monoclinic Pt2P3N [P21, #4] (-3% [010] uniaxial strain) was studied in DFT-PBEsol (remark: without LO-TO splitting), where its highest Γ-point phonon frequency equals 702 cm-1.

Within PET-OMat-S (machine-learned potential), tetragonal ordered Zr2Ge0.5Si0.5 [I422, #97] is found to have a Voigt–Reuss–Hill shear modulus of 86.15 GPa, a Hill-averaged Young's modulus of 209.2 GPa, an elastic tensor component C11 of 221.4 GPa, an elastic tensor component C12 of 66.32 GPa, an elastic tensor component C13 of 74.90 GPa and an elastic tensor component C33 of 223.1 GPa.